{"compound": "TaNb2B4", "space_group": "Immm", "system": "Co_i", "method": "DFT-r2SCAN", "V(host + one Co atom) − V(host) [Å³]": 19.0, "change in the cell's net magnetic moment due to a single cobalt interstitial [μ_B]": 0.00}
{"compound": "WCo7", "space_group": "P-6m2", "system": "Co_i", "method": "DFT-r2SCAN", "remark": "with one W atom pushed out of its site", "V(host + one Co atom) − V(host) [Å³]": 26.5}